When Ta(CH3)3I2 + Al(CH3)3 → Ta(CH3)4I + Al(CH3)2I (gas-phase ligand exchange) is calculated with ωB97X-D3(BJ), the ΔS‡ (298 K, 1 bar, singlet path, vs. separated reactants) is -197.0 J/(mol K) and the ΔZPE‡ (singlet, relative to separated reactants) is 8.6 kJ mol⁻¹.
When the gas-phase reaction Mo(cyclo[CH2CHCHCHCHCHCH])(CO)2 + Si(OH)(OSiH3)3 → MoH(OSi(OSiH3)3)(cyclo[CH2CHCHCHCHCHCH])(CO)2 (second reactant: a molecular model of a lone silanol; surface modeled: silica) is calculated with ωB97X-D3(BJ), the ΔS‡ (298 K, 1 bar, singlet path, vs. separated reactants) is -215.8 J/(mol K) and the ΔZPE‡ (singlet, relative to separated reactants) is -6.2 kJ mol⁻¹.
When the gas-phase reaction MoCp2 + Si(OH)2(OSiH3)2 → MoH(OSi(OH)(OSiH3)2)Cp2 (second reactant: a molecular model of a geminal silanol; surface modeled: silica) is calculated with ωB97X-D3(BJ), the ΔS‡ for the triplet channel referenced to the isolated reactants (T = 298 K, p = 1 bar) is -206.8 J/(mol K) and the ZPE correction to ΔH‡ (triplet surface, relative to separated reactants) is -0.8 kJ mol⁻¹.
We ran ωB97X-D3(BJ) on the Ta(CH2)(CH3)2Cl2 + H2 abstraction channel of the gas-phase H + Ta(CH3)3Cl2 reaction and found that its activation entropy at 298 K and 1 bar relative to the separated reactants on the doublet surface is -77.7 J/(mol K) and its ZPVE term in the enthalpy barrier for the doublet channel with respect to infinitely separated reactants is -5.8 kJ mol⁻¹.
We ran ωB97X-D3(BJ) on the gas-phase protolysis TiCl2F2 + HF → TiClF3 + HCl and found that its ΔS‡ (298 K, 1 bar, singlet path, vs. separated reactants) is -138.6 J/(mol K) and its ΔZPE‡ (singlet, relative to separated reactants) is -3.2 kJ mol⁻¹.
When the gas-phase formation of WO2(OH)2 and HCl from WO2(OH)Cl and H2O by protonolysis is calculated with ωB97X-D3(BJ), the ΔS‡ (298 K, 1 bar, singlet path, vs. separated reactants) is -154.5 J/(mol K) and the ΔZPE‡ (singlet, relative to separated reactants) is -4.6 kJ mol⁻¹.
We ran ωB97X-D3(BJ) on the gas-phase formation of GaI3 and HF from GaFI2 and HI by protonolysis and found that its ΔS‡ (298 K, 1 bar, singlet path, vs. separated reactants) is -149.2 J/(mol K) and its ΔZPE‡ (singlet, relative to separated reactants) is 0.2 kJ mol⁻¹.
We ran ωB97X-D3(BJ) on the gas-phase ligand exchange NbBr5 + SiCl4 → NbBr4Cl + SiBrCl3 and found that its ΔS‡ (298 K, 1 bar, singlet path, vs. separated reactants) is -177.1 J/(mol K) and its ΔZPE‡ (singlet, relative to separated reactants) is 1.6 kJ mol⁻¹.
We ran ωB97X-D3(BJ) on the Ir(PF3)4 + HCl abstraction channel of the gas-phase Cl + IrH(PF3)4 reaction and found that its activation entropy at 298 K and 1 bar relative to the separated reactants on the doublet surface is -121.1 J/(mol K) and its ZPVE term in the enthalpy barrier for the doublet channel with respect to infinitely separated reactants is -5.0 kJ mol⁻¹.
When the gas-phase ligand exchange Pt(CH3)2(cod) + SiH3N(CH3)2 → Pt(N(CH3)2)(CH3)(cod) + SiH3CH3 (cod: 1,5-cyclooctadiene) is calculated with ωB97X-D3(BJ), the ΔS‡ (298 K, 1 bar, singlet path, vs. separated reactants) is -234.4 J/(mol K) and the ΔZPE‡ (singlet, relative to separated reactants) is 11.5 kJ mol⁻¹.
When the gas-phase protolysis TaCl5 + CH3C(O)OH → Ta(CH3C(O)O)Cl4 + HCl is calculated with ωB97X-D3(BJ), the ΔS‡ (298 K, 1 bar, singlet path, vs. separated reactants) is -153.7 J/(mol K) and the ΔZPE‡ (singlet, relative to separated reactants) is -8.0 kJ mol⁻¹.